According to binary-encounter-Bethe (BEB) theory on Hartree-Fock orbitals with an ωB97M-V threshold, gaseous CoCp(N2) (name: (cyclopentadienyl)(dinitrogen)cobalt) (remark: not checked against measurements; Hartree-Fock's electronic state may differ from DFT's) has a maximum total electron-impact ionization cross section of 16.7 Å² and an E(σ_max) for electron-impact ionization of 84 eV.

According to r2SCAN+rVV10 on r2SCAN geometries, an added magnesium atom in amorphous SiOₓ at x = 1.5 (charge 0, mean over cells) (remark: not checked against measurements; the glass is a bond-switching model; charge or spin leaves the guest in some cells; an electronic state is unsure; a lower path may be missing) has a barrier to diffuse 10 Å from its lowest-energy site of 2.56 eV.

At the HSE06-D3(BJ)//r2SCAN+rVV10 level, the etch step (*N)3Si(NH2) + HF(g) → (*N)2SiF(NH2) + *NH (HF breaking the Si-N back bond) on amorphous Si3N4 functionalized with NH2 (4.3/nm²) and NH (4.3/nm²) (at the Si that starts bonded to N at 1.73, N at 1.73, N at 1.79 and N at 1.79 Å, whose 1.79 Å bond breaks, 1.16 nm² cell) (remark: not checked against measurements; its edge-sharing tetrahedra may be unusually reactive; one patch of a glass that a learned potential made; one site of one small amorphous model; the surface is metastable, as it has a lower form) shows an energy change on forming the product from the separated reactants of -1.64 eV.

At the r²SCAN level, cleavage through a sheet of interstitial O in the (0001) plane of Ru (P63/mmc) (3.95 O per nm² or 1 per 4 primitive cells of the plane, neutral cell, cut between atomic planes 2.13 Å apart) (remark: not checked against measurements) shows a change in the work of rigid separation from the pure host value, per oxygen atom of -2.71 eV, a σ_max of the rigid traction–separation curve of 34.7 GPa and a relative change in maximum cleavage stress compared with the pristine crystal of -12.5 %.

At the PBEsol ΔSCF on HSE06 geometries level, a Si atom (bonded to 4 O at 1.59 to 1.62 Å; 6.0 Å into the amorphous SiO2 from the interface) in a stack of nitrided SiO2 on Si0.75Ge0.25(110) strained to Si (remark: atoms' shifts narrowly missed their lab check; one small model of the interface; the frozen core made Si's shifts 12% too large in test molecules; includes this model's interface dipole) shows a Si 2p BE shift (reference: mean peak position inside the Si0.75Ge0.25) of 3.60 eV, a Si 2p core-level shift in the initial-state approximation, referenced to the mean line inside the Si0.75Ge0.25 of 1.22 eV and a ΔBE(Si 2p) from final-state screening (vs. Si0.75Ge0.25 interior average) of 2.38 eV.

At the r2SCAN with semicore states level, an O atom (bonded to 3 In and 1 Zn at 2.00 to 2.31 Å) in In-Ga-Zn oxide (amorphous, 1:1:2 metal atomic ratio) (defect-free, quenched sample 4) (remark: such values missed their lab check; a learned potential made the glass) shows a ¹⁷O C_Q of -3.27 MHz.

At the r2SCAN+rVV10//rev-vdW-DF2 level, atomic B adsorbed on Si-terminated MnP-type RhSi(011) (axes b < a < c) (remark: the same calculation in rev-vdW-DF2 missed its lab check) shows a formation energy with BH3(g) and H2(g) as reference states of 0.10 eV.

According to ωB97X-D3(BJ), gaseous Zr(NHMe)4⁻ (doublet, anion of: tetrakis(methylamido)zirconium) (remark: more diffuse functions might bind the anion more; the ion is at best metastable) has a ZPVE of 5.736 eV.